The band of the Si-O stretch of OH bonded to Si (mixed with the motion of the slab's own bonds; the lower in wavenumber of 2 such; 2 modes per cell) at the reacting site after the step O-H* + Si(nPr)(OMe)3 → O-Si(nPr)(OMe)2* + MeOH on alpha-cristobalite SiO₂ (101) surface carrying 4.9 × 10¹⁴ single silanols/cm² (cell covering 1.6 square nanometres) was studied in DFT (PBEsol) (remark: such values missed their lab check in r2SCAN+rVV10; the product may have lower forms), where its harmonic wavenumber (intensity-weighted mean) equals 893 cm-1.
The band of the antisymmetric Si-C stretch of CH3 bonded to Si (mixed with the antisymmetric Si-N stretch of N bonded to three Si; the higher in wavenumber of 2 such; one mode per cell) at the reacting site after the step N-H* + SiMe3(NMe2) → N-SiMe3* + HNMe2 on Si₃N₄ (amorphous, surface NH₂: 4.3 nm⁻², surface NH: 4.3 nm⁻²) (cell covering 1.2 square nanometres) was studied in r2SCAN+rVV10 (remark: such values missed their lab check in r2SCAN+rVV10; one small patch, and a learned potential made the glass; the product may have lower forms; less sure, as it couples to atoms that were held), where its harmonic wavenumber equals 721 cm-1.
The band of the bend of OH bonded to Ga (one mode per cell) at the reacting site before the step O-H* + Si2Cl6 → O-Si(SiCl3)Cl2* + HCl (SiCl3 = trichlorosilyl) on amorphous InGaZnO4 with 6.9 OH per nm² (1.2 nm² cell) was studied in r2SCAN+rVV10 (remark: such values missed their lab check in r2SCAN+rVV10; one small patch, and a learned potential made the glass), where its harmonic wavenumber equals 985 cm-1 and its harmonic wavenumber with D in place of H equals 731 cm-1.
The band of the umbrella of CH3 bonded to C (2 modes per cell) at the reacting site after the step O-H* + AlEt3 → O-AlEt2* + C2H6 on hydroxylated (1̄11)-oriented monoclinic HfO₂ surface with 2.3 × 10¹⁴ terminal and 2.3 × 10¹⁴ bridging OH per cm² (cell covering 1.3 square nanometres) was studied in DFT (PBEsol) (remark: such values missed their lab check in r2SCAN+rVV10; the product may have lower forms), where its harmonic wavenumber (intensity-weighted mean) equals 1322 cm-1.
A gain peak (mostly the bend of CH bonded to two C and Pt) in the infrared difference spectrum (after less before, reacting groups only, field normal to the surface, 20 cm-1 line width) of the step Pt(MeCp)Me3 → C9H15Pt* + H* (Pt(MeCp)Me3 dissociates at a C-H bond of the ring's methyl) on Ru(0001) with 0.25 ML of O in hcp hollows, (2×2) (cell covering 1.0 square nanometres) was studied in r2SCAN+rVV10 (remark: such values missed their lab check in r2SCAN+rVV10; the product may have lower forms), where its harmonic wavenumber equals 1443 cm-1.
The B_Ge–V_Si pair in zinc-blende SiGe (F4̄3m) (an ordered alloy, charge -1, C3v symmetry, local vibrational mode: the 3rd highest of 3, 2-fold degenerate, in a phonon gap) was studied in RPBE at r2SCAN's lattice (remark: its lab check passed, but had no case like this; the ground state's spin is unsure; another spin is lower in r2SCAN), where its harmonic wavenumber (64-site cell, one k-point) equals 267 cm-1.
The Cl_C–Mg_Si pair in 4H-carborundum (P6₃mc) (4H polytype, charge +1, Cs symmetry, local vibrational mode: the only one, mostly of atoms other than the defect's Mg) was studied in RPBE at r2SCAN's lattice (remark: the structure may be metastable in r2SCAN; may lie within the host's longitudinal optical band), where its harmonic wavenumber equals 959 cm-1.
Within r2SCAN+rVV10, the band of the symmetric Ge-H stretch of GeH3 bonded to Ge (mixed with the symmetric Ge-H stretch of GeH3 bonded to Si; one mode per cell) at the reacting site after the step Ge2H6(g) → GeH3* + GeH3* (at two bonded surface atoms (bare Si and bare Ge)) on otherwise H-covered Si(110) (1.3 nm² cell) (remark: the product may have lower forms) is found to have a harmonic wavenumber of 2115 cm-1, an anharmonic wavenumber (Morse estimate) of 2037 cm-1 and a harmonic wavenumber with D in place of H of 1500 cm-1.